Formula & Space group & Theory & Reaction exothermicity with solid iron [eV atom⁻¹] & Relative mass increase Δm/m$_0$ for the first Fe uptake step [%] \\
\hline
MoReOs & Ama2, No. 40 & r²SCAN & 0.00 & 0.0 \\